DFT results

* wurtzite ZnO in P63mc, Mg on Zn's site, charge 0, atom: Zn with 4 O at 1.97 to 1.98 Å, 3.2 Å from the defect: r²SCAN ground-state Bader charge of Zn 1.27 e, Δq_Bader(Zn) relative to the pristine bulk 0.00 e
* lone Zn atom on a one-layer-thick, defect-free h-BN membrane without a substrate, where it lands: r2SCAN+rVV10 electrons lost by Zn according to Bader charge analysis 0.02 e, atomic moment of zinc by Hirshfeld analysis 0.00 Bohr magnetons, net magnetic moment (spin) 0 Bohr magnetons, shortest Zn-B distance 3.53 Å, shortest Zn-N distance 3.54 Å
* indium gallium zinc oxide in P2/m, no. 10, (O_i–Al_Ga) defect complex, Ga and Zn ordered in rows, charge +2, atom: Zn with 5 O at 1.94 to 2.29 Å, 2.8 Å from the defect: r²SCAN ground-state Bader charge of Zn 1.33 e, Δq_Bader(Zn) relative to the pristine bulk 0.00 e
* Zn interstitial in a-W2N, relaxed from the largest voids, mean over sites: r²SCAN (remark: a learned potential made the glass) Bader charge of Zn at the saddle point of the lowest-barrier hop 0.52 e, Bader volume of Zn at the transition state of the easiest hop 11.5 Å^3, local moment on the Zn atom at the top of the lowest migration barrier 0.0 Bohr magnetons, first-neighbor distance of Zn at the saddle of the hop with the lowest activation energy 2.02 Å
* gallium monoarsenide in F-43m, no. 216, Zn substituting for Ga at an extrinsic stacking fault (ESF) on (111), charge -1: r2SCAN (VASP) Bader charge of Zn at the site nearest the fault plane 0.6 e, d_min(Zn–As) at the site closest to the fault plane 2.431 Å, distance of the Zn atom from its nominal position when occupying the site nearest the fault plane 0.00 Å, zinc Bader net charge away from the fault (bulk-like site) 0.5 e, d_min(Zn–As) far from the fault 2.434 Å, off-center displacement of Zn far from the fault 0.01 Å
* one Zn atom on free-standing monolayer 1H-NbS2 with one S vacancy in the upper face, where it lands from below: rev-vdW-DF2 electrons lost by Zn according to Bader charge analysis 0.60 e, atomic moment of zinc by Hirshfeld analysis 0.00 Bohr magnetons, net magnetic moment (spin) 0 Bohr magnetons, shortest Zn-S distance 2.46 Å
* tungsten mononitride in Pm-3m, no. 221, Zn_i: r²SCAN QTAIM atomic charge q(Zn) 1.22 e, magnetic moment on the Zn atom 0.0 Bohr magnetons, defect relaxation volume 7.8 Å^3, minimum Zn-N distance 2.08 Å
* Zn interstitial in a-Al2O3, charge +2, mean over cells: r²SCAN (remark: a learned potential made the glass) Q_Bader(Zn) at the saddle point of the migration path 1.28 e, total magnetic moment at the transition state of migration 0 Bohr magnetons, distance between Zn and the closest neighboring atom in the activated state of migration 1.87 Å, deformation energy of the glass at the diffusion transition state 4.05 eV
* single Zn atom inserted into an amorphous SiN:H network with 20 at.% H, charge 0, mean over cells' lowest sites: r²SCAN (remark: the glass is a bond-switching model; the guest binds to a flaw of the glass in some cells) electrons lost by Zn according to Bader charge analysis 0.99 e, net magnetic moment (spin) 0 Bohr magnetons